Calculated properties

Q: What does PBEsol give for CaAuAs (space group P-6m2) (-2.4% uniaxial strain along [1-100])?
A: The power reflection coefficient at 589 nm is 46.02 %, the index of refraction n for 589 nm light is 3.625, the extinction coefficient at 589 nm is 2.339, the index of refraction n for 193 nm light is 1.649 and the extinction coefficient at 193 nm is 1.722.

Task: estimate the r2SCAN result for Pt3W (space group P63/mmc) (lattice parameters set to WRh3 values).
Answer: power reflection coefficient at 589 nm 59.98 %, index of refraction n for 589 nm light 4.010, extinction coefficient at 589 nm 3.870, index of refraction n for 193 nm light 1.344 and extinction coefficient at 193 nm 2.349